When a neutral vacancy on the Ni sublattice (V(Ni)) in Mo3 Ni1 Ru2 (space group P-6m2, hexagonal) (54-atom cell) is calculated with HISS, the density of electronic states g(E) within roughly 0.4 eV on either side of the Fermi level is 0.588 states/eV per atom.
We ran HSE06 on a neutral Se vacancy (next to 4 In) in SnGeIn4Se8 (space group R3m) (28-atom cell) and found that its density of electronic states g(E) within roughly 0.4 eV on either side of the Fermi level is 0.053 states/eV per atom.
We ran r²SCAN on a neutral In-on-Y antisite (In(Y)) (14-fold site) in In2 Rh1 Y6 (space group P-62m, hexagonal) (27-atom cell) and found that its density of electronic states g(E) within roughly 0.4 eV on either side of the Fermi level is 1.067 states/eV per atom.
When substitutional Os on the Fe site (Os(Fe)) (next to 7 Fe, 3 Ni and 4 P) in Fe2 Ni1 P1 (space group P1, triclinic) (1 in 16) is calculated with vdW-DF2, the density of electronic states g(E) within roughly 0.4 eV on either side of the Fermi level is 0.814 states/eV per atom, the DOS spin polarization near E_F is -22.62 %, the cell spin magnetic moment is 28.07 Bohr magnetons and the largest single-site spin moment (m_max) is 2.220 Bohr magnetons.